| Crystal | Space group | Theory | Net magnetic moment [μB per atom] |
|---|---|---|---|
| tetragonal Cd2CuRhSb2 | No. 122 | r2SCAN+rVV10 | 0.0 |
| tetragonal W5Ge3 | No. 140 | r²SCAN | 0.0 |
| orthorhombic Hg2SiO4 | No. 70 | HSE06 | 0.0 |
| B4 MgS | - | r²SCAN | 0.0 |
| tetragonal Al2GaIr4NaGe | No. 129 | r2SCAN+rVV10 | 0.0 |
| tetragonal Ba7PbO16 | No. 139 | HSE06 | 0.0 |
| NbVO5 | P4/nmm | r²SCAN | 0.0 |
| KHg4InGa4Se6S6 | P1 | r²SCAN | 0.0 |
| TiSiTe | P4/ncc | r2SCAN+D4 | 0.0 |
| geikielite (MgTiO3) | R-3 | r2SCAN+U | 0.0 |
| monoclinic SnCd8Mg7Si16P32 | No. 3 | r2SCANh | 0.0 |
| monoclinic TaScCd2O6 | No. 14 | r²SCAN | 0.0 |
| trigonal V9Te8 | No. 156 | r²SCAN | 0.3 |
| TlAlTeO6 | P321 | r²SCAN | 0.0 |
| hexagonal PtNa3 | No. 194 | r2SCAN+rVV10 | 0.0 |
| monoclinic MoTaC | No. 12 | r²SCAN | 0.0 |